Pb6S3SeTe2 in C2/m by HSE06 → heat of formation -0.52 eV per atom
intermetallic CuAgZnIn in F4̄3m, cubic by r²SCAN+SOC → heat of formation 0.06 eV per atom